First-principles data

We ran HSE06 on a neutral nickel-site vacancy (13-fold site) in Ni3PtSi2 (space group P4mm) (24-atom simulation cell) and found that its DOS within ~0.4 eV of EF is 0.190 states/eV per atom.
When the RhMn5(10-10) surface (space group P-62m) (15.1-Å-thick slab) is calculated with r²SCAN (remark: doubtful: it includes the strain energy of another functional's geometry), the γ_surf is 3.27 J m-2.